DFT (r2SCAN) run on TaNb2CN2(001) surface (Immm), thickness t = 14.0 Å (remark: doubtful: it includes the strain energy of another functional's geometry) finished: surface energy per unit area = 1.79 J/m²